Simulation summary

r²SCAN+SOC gives the (10-11) surface plane of Pt-Ag compound Pt3Ag2 (space group No. 164) (9.4-Å-thick slab) a density of states within about 0.2 eV of the Fermi energy of 0.775 states/eV per atom.

r²SCAN+SOC predicts that the (11-20) surface plane of magnesium vanadium nitride (MgVN2) (space group No. 166) (5.8-Å-thick slab) has a density of states within about 0.2 eV of the Fermi energy of 0.223 states/eV per atom, a largest local magnetic moment (spin contribution) of 1.054 μ_B and a maximum on-site orbital magnetic moment (absolute value) of 0.011 μ_B.

PBEsol gives the (100) surface plane of calcium ruthenium cobalt silicide (CaRuCoSi2) (space group No. 119) (12.0-Å-thick slab) a density of states within about 0.2 eV of the Fermi energy of 0.625 states/eV per atom.

r²SCAN+D3(BJ) predicts that the (110) surface of Rb2TcBr2I4 (space group C2/m) (12.3 Å film) has a density of states within about 0.2 eV of the Fermi energy of 1.336 states/eV per atom.

HSE06 gives yttrium cobalt aluminum carbide (YCo2AlC) (space group No. 63) a density of states within about 0.2 eV of the Fermi energy of 0.347 states/eV per atom.

HISS predicts that the (11-20) surface plane of Ir-Co compound IrCo2 (space group No. 187) (3.9-Å-thick slab) (remark: not the ground state) has a density of states within about 0.2 eV of the Fermi energy of 0.182 states/eV per atom.

r2SCAN predicts that the (101) surface plane of La-Y-Ga compound La4YGa5 (space group No. 123) (14.4-Å-thick slab) has a density of states within about 0.2 eV of the Fermi energy of 0.647 states/eV per atom.

HSE06 gives the (001) surface plane of La-Ni-Cu compound LaNiCu2 (space group No. 2) (12.0-Å-thick slab) a density of states within about 0.2 eV of the Fermi energy of 0.470 states/eV per atom.

HSE06 predicts that dichromium carbide (Cr2C) (space group No. 166) has a density of states within about 0.2 eV of the Fermi energy of 0.543 states/eV per atom and a mean Fermi speed of 4.236 10⁵ m/s.

HSE06 gives a (100) surface slab of Pd-Au-Ag compound Pd4Au4Ag (ca. 8 Å thick, in the ordered crystal's own setting) a density of states within about 0.2 eV of the Fermi energy of 0.437 states/eV per atom.

HISS gives the (10-10) surface of ZrFeSb (space group P63mc) (11.2 Å film) a density of states within about 0.2 eV of the Fermi energy of 0.362 states/eV per atom, a near-EF spin polarization of -37.54 % and a largest local magnetic moment (spin contribution) of 3.046 μ_B.

PBEsol predicts that a (100) surface slab of gallium antimonide (GaSb) (about 14 Å thick, with phosphorus in place of the outermost antimony) has a density of states within about 0.2 eV of the Fermi energy of 0.410 states/eV per atom.

r2SCAN predicts that the (100) surface plane of Ir-Co compound Ir2Co (space group No. 12) (9.3-Å-thick slab) has a density of states within about 0.2 eV of the Fermi energy of 0.998 states/eV per atom, a near-EF spin polarization of -16.47 % and a largest local magnetic moment (spin contribution) of 2.151 μ_B.

r2SCAN gives the (100) surface plane of V-Rh compound V7Rh (space group No. 139) (8.4-Å-thick slab) a density of states within about 0.2 eV of the Fermi energy of 1.032 states/eV per atom.

HSE06 gives cadmium tin selenide (Cd4SnSe5) (space group No. 139) a density of states within about 0.2 eV of the Fermi energy of 0.091 states/eV per atom.

PBEsol gives the (100) surface plane of V-Ru compound V3Ru5 (space group No. 55) (10.4-Å-thick slab) a density of states within about 0.2 eV of the Fermi energy of 0.774 states/eV per atom.

r²SCAN+D3(BJ)-ATM gives the Mg-Cu compound MgCu5 (space group No. 12) a density of states within about 0.2 eV of the Fermi energy of 0.304 states/eV per atom.

MGGAC gives the (11-20) surface plane of Ti-Au-Al compound TiAuAl (space group No. 194) (4.4-Å-thick slab) a density of states within about 0.2 eV of the Fermi energy of 1.071 states/eV per atom.

r2SCAN predicts that a (001) surface slab of calcium indium iridium germanide (CaIn2Ir4Ge4) (roughly 13 angstroms thick, using the ordered phase's crystallographic axes, outermost germanium atoms replaced by tin) has a density of states within about 0.2 eV of the Fermi energy of 0.400 states/eV per atom.

HSE06 gives the Y-Ga-Al compound Y5GaAl4 (space group No. 123) a density of states within about 0.2 eV of the Fermi energy of 0.295 states/eV per atom.

BEEF-vdW gives a (100) surface slab of Au-In-Sn compound Au2InSn (t_film ≈ 8 Å, surface ∥ parent {11-20}_hex, Sb replacing the outermost In) a density of states within about 0.2 eV of the Fermi energy of 0.440 states/eV per atom.

PBEsol gives Ti3NbRu4 (space group P4/mmm) a density of states within about 0.2 eV of the Fermi energy of 0.457 states/eV per atom, a polycrystalline shear modulus in the Voigt-Reuss-Hill approximation of 104.1 GPa, a Hill Young's modulus EH of 272.9 GPa, a stiffness matrix element C11 of 408.3 GPa, a stiffness matrix element C12 of 139.8 GPa and a stiffness matrix element C13 of 167.5 GPa.

r2SCAN gives a (001) surface slab of Au-Ga compound Au2Ga5 (roughly 10 angstroms thick, using the ordered phase's crystallographic axes, outermost gold atoms replaced by mercury) a density of states within about 0.2 eV of the Fermi energy of 0.366 states/eV per atom.

SG4 gives hafnium niobium silicide (HfNb2Si2) (space group No. 127) a density of states within about 0.2 eV of the Fermi energy of 0.222 states/eV per atom.